alpha-Al2O3 (space group R-3c), Zn on Al's site, charge -1, atom: Al with 6 O at 1.90 to 1.92 Å, 2.7 Å from the defect
functional: PBEsol ΔSCF on r2SCAN geometries
remark: such values missed their lab check, which had only other elements
ΔBE(Al 2p) vs. defect-free bulk: -0.62 eV